Simulation summary

r²SCAN+rVV10 run on HfO2(-111) (monoclinic, fluorinated surface, 18.3 F/nm²), ligand transfer F* + Sn(acac)2 → acac* + SnF(acac), which hands acac to a top Hf atom (originally bonded to 5 F and 3 O), cell area 1.31 nm² (remark: the starting site has a lower form; the surface is metastable, as it has a lower form) finished: length of the newly formed O-Hf bond in the product = 2.34 Å